Computed values

NH3OH⁺(aq) (singlet, protonated at O on N and amine N; ligand, in any protonation state: hydroxylamine) was studied in ωB97M-V/SMD//B3LYP-D4 with no outer waters, where its q_IAO(most negative donor atom) equals -0.45 e and its maximum hydrogen IAO charge equals 0.448 e.
The reaction Si-O + HCl → Si-Cl + H-O of one molecule with one Si-O bond in FSG (SiOF) with 7 at.% F (modeled as Si36F8O68) (one bond chosen as representative, 1.6 Å long, coordination 3 O + 1 F at the attacked Si and 2 Si at the leaving O, angle at that O 136°) was studied in r2SCAN on r2SCAN+rVV10 geometries (remark: barely checked against measurements; the glass is a bond-switching model; probably about 0.2 eV too low, to judge by coupled cluster on molecules; the highest of 2 saddles), where its energy of the transition state with respect to the separated reactants (free molecule and glass) equals 1.90 eV and its reaction barrier measured from the molecule's most stable state beside the bond equals 0.80 eV.
Within hybrid DFT (HSE06), Ti substituting for In (Ti_{In}) in zinc-blende indium arsenide (q = +1) is found to have a Ti-As bond length (4 nearest As atoms) of 2.50 Å and a Ti–As stretching force constant for the 4 nearest As neighbors of 6.0 eV/Å².
Within ωB97X-D3(BJ), gaseous ZnH(iPr) (name: hydrido(isopropyl)zinc) is found to have a zero-point energy EZP of 2.706 eV.